{"compound": "Co/F/Si(100)-(2×1) (single Co adatom, one F per dimer atom)", "system": "reacted surface configurations included", "method": "GGA-PBEsol", "remark": "the same calculation in r2SCAN+rVV10 missed its lab check; an atom lies within the surface; it reacts with the surface, and a lower structure may well be missing", "binding energy against the free atom (positive if bound) [eV]": 5.26}